Computed values

We ran DFT-r2SCAN on MnFe3B4 (C2/c) and found that its volume per atom is 8.2 Å^3/atom.
When tetragonal O7PbPr2Sc2 (I4/mmm) is calculated with DFT-PBEsol, the crystallographic density Dx is 6.957 g/cm3, the mean nearest-neighbor separation is 2.141 Å, the a-axis length is 4.009 Å, the lattice constant c is 20.52 Å and the avg. NN distance at the Pb site (12 neighbors) is 2.986 Å.
We ran DFT-PBEsol on Sc5Ge3 (P63/mcm) (-3% biaxial strain in the (0001) plane) (remark: doubtful: the average over energy may be far from the value at the Fermi level itself, and can even change the other way) and found that its D(E) averaged from about 0.4 eV below to about 0.4 eV above EF is 0.598 states/eV per atom.
When KAsHf2O6 (Amm2) (at 9 GPa) is calculated with GLLB-SC (remark: doubtful), the directionally averaged hole effective mass (harmonic mean) is 2.974 m0.
When trigonal Mo3SSe7V (P3m1) is calculated with DFT-r2SCAN, the calculated band gap is 0.00 eV.
When triclinic Al3P4S12ScSe4 (P1) is calculated with DFT-r2SCAN, the absorption edge at α = 10 μm⁻¹ is 3.222 eV, the reflectance at 589 nm is 20.20 %, the index of refraction at 589 nm is 2.633, the imaginary part of the refractive index at 589 nm is 0.002, the index of refraction at 193 nm is 2.070 and the imaginary part of the refractive index at 193 nm is 1.430.
When triclinic CrRbSe4Sn (P1) (P1 ordering, 56% unlike pairs) is calculated with MACE-MPA-0 (machine-learned potential), the volume per atom is 30.3 Å^3/atom.
We ran DFT-PBEsol on Zr3Rh2Pt (P4/mmm) (remark: doubtful) and found that its D(E) averaged from about 0.2 eV below to about 0.2 eV above EF is 1.046 states/eV per atom.